{"compound": "face-centered cubic Ag", "system": "ε_biax = +1.5% in the (111) plane", "method": "LAK", "density of states N(E) averaged over approximately E_F ± 0.2 eV [states/eV per atom]": 0.276, "mean magnitude of the group velocity on the Fermi surface [10⁵ m/s]": 14.43, "direction-averaged Drude plasma frequency [eV]": 8.903, "basal-plane Drude plasma energy ħω_p [eV]": 8.877, "c-axis Drude plasma frequency [eV]": 8.955, "ρ_0λ averaged over transport directions [10⁻¹⁶ Ω m²]": 9.199, "measured": "unstrained Ag (Fm-3m): plasma energy = 9.01 eV, plasma energy = 9.02 eV (Drude fit to optical data), plasma energy = 8.81 eV"}
{"compound": "tetragonal Al4RuSc5", "space_group": "P4/mmm, tetragonal", "method": "PBEsol", "density of states N(E) averaged over approximately E_F ± 0.2 eV [states/eV per atom]": 0.388, "Voigt–Reuss–Hill shear modulus [GPa]": 52.77, "isotropic Young's modulus in the Voigt–Reuss–Hill (VRH) scheme [GPa]": 133.2, "elastic modulus C11 [GPa]": 143.1, "elastic modulus C12 [GPa]": 70.53, "elastic modulus C13 [GPa]": 79.26}
{"compound": "rhombohedral AuMo2C", "space_group": "R-3m, rhombohedral", "method": "SOGGA", "density of states N(E) averaged over approximately E_F ± 0.2 eV [states/eV per atom]": 0.627, "mean magnitude of the group velocity on the Fermi surface [10⁵ m/s]": 4.114}
{"compound": "tetragonal AlInAg2Cu2Zr2", "space_group": "P-4m2, tetragonal", "system": "lattice fixed to that of Zr2Pd2Ag2InAl", "method": "LDA", "density of states N(E) averaged over approximately E_F ± 0.2 eV [states/eV per atom]": 0.376}